Computed values

Calculations on a Cl atom (bonded to In, and to In of the surface) of intact adsorbed InCl3 on bare non-crystalline InGaZnO$_4$ (coverage 0.86 per nm²) with r²SCAN+rVV10 (remark: one small patch, and a learned potential made the glass) yield a r(Cl-In) of 2.50 angstrom, an adsorbate–surface Cl–In bond length of 2.63 angstrom and a height h above the top non-H atom of the adsorbate-free slab of 0.9 angstrom.
With r²SCAN+rVV10, we obtain for a Cl atom (bonded to In of the surface) of reacted Cl2 (split into Cl (on In) and Cl (on P)) on bare, unpassivated (110) InP (coverage 0.68 per nm²) (remark: other products may be lower) an adsorbate–surface Cl–In bond length of 2.37 angstrom and a height h above the top non-H atom of the adsorbate-free slab of 1.7 angstrom.